Simulation summary

crystal; space group; method; result
Sr3Pd3Si2; Pnma, #62; DFT (r2SCAN); density of electronic states at ε_F 0.39 per eV per atom
Ca3Al3SbSi2O14; P321, #150; DFT (r2SCAN); "electric field gradient V_zz at Si -2.57 ×10²¹ V/m²; (V_xx − V_yy)/V_zz at the Si site 0.00"